Q: What does r²SCAN+rVV10 give for P_ad on free-standing ML 2H-WSe2?
A: The q at EF = E_VBM + Eg/2 is 0.00 e.

Q: What does dielectric-dependent range-separated hybrid r²SCAN give for Ni on S's site in free-standing monolayer 2H-WS2?
A: The q at EF = E_VBM + Eg/2 is 0.00 e, the upper limit of the stable charge-state range is 1 e and the stable charge state, min. is -1 e.